DFT results

[r²SCAN+rVV10] clean Si(001)-(2×1) under −1.5% biaxial strain, reaction SiH2Cl2(g) → SiH2Cl* + Cl* (dissociative adsorption; the two halves go to the two atoms of one dimer) at whichever two nearby dimer atoms give the lowest path (bare Si and bare Si), lateral cell area of 2.29 nm²: d(Si–Si) at the TS (bond formed) = 2.83 Å, TS distance between the Cl and Si atoms that become bonded = 2.33 Å, R(Si-Cl) in the transition-state geometry, bond broken = 2.21 Å, lower bound on the size of the imaginary frequency along the reaction coordinate at the TS = 58 1/cm